Computed values

C12H32O22Yb2 in P-1
functional: r²SCAN+rVV10
bulk modulus: 24 GPa

BiSc2TaO8 in Cmmm
functional: r2SCAN
electrons per atom (filled shells, Ta 5d): 2.2
band centre from the valence band top (filled shells, Ta 5d): -3.83 eV
electrons per atom (filled shells, O 2p): 4.9
band centre from the valence band top (filled shells, O 2p): -2.35 eV